Calculated properties

Task: estimate the r²SCAN+SOC result for the (010) surface plane of YIrGe [Pnma, No. 62] (8.5 Å film).
Answer: DOS near EF (about ±0.2 eV) 0.497 states/eV per atom

Task: estimate the r²SCAN+rVV10 result for Hf₂SnSe₅Te [Cm, No. 8] (remark: doubtful: it includes the strain energy of another functional's geometry).
Answer: formation energy per atom -1.08 eV per atom